Calculated properties

r2SCAN+rVV10 run on Ba3Au4Sb4 [C2/m], (100) surface plane finished: surface energy = 0.7 J/m2
r2SCAN meta-GGA run on CuMg2InSe4 [Pmn21] finished: density = 4.42 g/cm³, energy above competing phases = 21 meV/atom, cohesive energy = 3.47 eV/atom
r2SCAN meta-GGA run on Fe5Ni2 [C2/m] finished: bulk modulus = 184 GPa
r2SCAN+U run on Mg7PtMo16O32 [Fmm2] finished: energy of formation = -2.1 eV/atom
r2SCAN meta-GGA run on NbN (niobium nitride) [Fm-3m], (110) surface plane (remark: perhaps lowered by a distortion) finished: surface energy = 1.8 J/m2
r2SCAN meta-GGA run on Li2BaGeS4 [I-42m] finished: energy of formation = -1.5 eV/atom
r2SCAN+U run on FeMoO4 [P2/c] finished: density = 5.37 g/cm³, energy above competing phases = 8 meV/atom; vs lab value: FeMoO4 (β (MnMoO4 type, monoclinic), C2/m): density = 4.368 g/cm³ (X-ray density)
r2SCAN+D4 run on Y3Zr2N4 [P-3m1] finished: bulk modulus = 152 GPa
r2SCAN meta-GGA run on BaPt5Ge12 [C2/m] finished: net moment = 0.0 μB/atom
r2SCAN meta-GGA run on CaZrSb [I4/mmm] finished: net moment = 0.0 μB/atom
r2SCAN meta-GGA run on Mn3Sn [Pm-3m], (221) surface plane finished: work function = 4.0 eV
r2SCAN meta-GGA run on Sc24Rh8CO7 [P2/m], no spin finished: volume = 16 Å³/atom